First-principles data

At the HSE06 hybrid DFT level, AuPSe4 (space group P-1) shows a calculated smallest direct gap of 1.88 eV, a calculated band gap with SOC of 1.65 eV and a calculated direct band gap with SOC of 1.90 eV. According to r2SCAN+U, Ta2WO6 (space group P4_2/mnm) has a NN Ta–O separation of 1.98 Å and a NN W–O separation of 2.14 Å. According to r2SCAN+U, NaYbFeO3 (space group C2/m) has a density of electronic states at ε_F of 0.35 per eV per atom. According to r2SCAN+rVV10, Rh(SH)S (space group R3m) has an occupation n_4d per Rh atom of 7.8, a centre of gravity of the occupied Rh 4d states with respect to the top of the valence band of -2.65 eV, an occupation n_1s per H atom of 0.6, a centre of gravity of the occupied H 1s states with respect to the top of the valence band of -6.19 eV, an occupation n_3p per S atom of 4.4 and a centre of gravity of the occupied S 3p states with respect to the top of the valence band of -3.73 eV. According to r2SCAN meta-GGA, Sr3RhAmO6 (space group R-3c) has a NN Rh–O separation of 2.09 Å, a NN Am–O separation of 2.35 Å and a NN Sr–O separation of 2.56 Å. At the r2SCAN meta-GGA level, Y2CuGa (space group P4/mmm) shows a NN Y–Cu separation of 3.01 Å and a NN Y–Ga separation of 3.09 Å. According to r2SCAN+rVV10, Tl2PtBr2Cl2 (space group Pmm2) has an elastic tensor component C11 of 28.2 GPa, an elastic tensor component C12 of 14.7 GPa, an elastic tensor component C13 of 14.8 GPa, an elastic tensor component C22 of 35.3 GPa, an elastic tensor component C23 of 8.1 GPa and an elastic tensor component C33 of 34.1 GPa. At the r2SCAN meta-GGA level, Ti4IrZn (space group C2/m) shows an ε_1 at 633 nm of 0.50 and an imaginary permittivity ε″ at 633 nm of 30.